First-principles data

SiO$_{2}$(101) (α-cristobalite, 4.9 single silanols/nm²), band of the bend of OH bonded to Si (mixed with the Si-O stretch of OH bonded to Si; motion of the slab's own bonds; 2 modes per cell) at the reacting site after the step O-MoOCl3* + H → O-MoOCl2* + HCl (earlier: MoOCl4 binds at O-H and loses Cl as HCl), 1.6 nm² supercell; PBEsol (remark: such values missed their lab check in r2SCAN+rVV10; the product may have lower forms); intensity-weighted band centre (harmonic): 904 cm⁻¹